Calculated properties

Task: estimate the r2SCAN with HSE06 band edges result for the point defect Sr_{i} in Be2N2Sr [I4/mcm].
Answer: zero-phonon energy for hole capture at a centre of charge +1 2.50 eV, relaxation energy for hole capture in charge state +1 0.51 eV, mean phonon energy of the q → q + 1 hole-capture transition with q = +1 54 meV, classical barrier height Eb for nonradiative h⁺ capture at q = +1 1.94 eV, free-to-bound emission peak (radiative hole capture, initial q = +1) 1.99 eV and PL band width W(300 K) for hole capture by the +1 state 0.44 eV

Task: estimate the r2SCAN with HSE06 band edges result for the point defect Mg_{Ga} in Ga2Se4Zn [P-42m] (in the growth regime where the defect forms most readily) (remark: further charges may be stable).
Answer: energy of defect formation with the Fermi level at the gap centre 0.44 eV

Task: estimate the r2SCAN meta-GGA result for the (310) surface of YNi2B2 [C2/c] (ending in NiB2 over Y).
Answer: surface energy per unit area 2.16 J/m^2

Task: estimate the r2SCAN meta-GGA result for CrNbSi(0001) [P-62m] (terminated by Nb3Si over Cr3Si2 and, on the other side, terminated by Cr3Si2 over Nb3Si).
Answer: surface energy averaged over both terminations 2.47 J/m^2 and mean direction-averaged surface stress (tensile positive) 1.1 N/m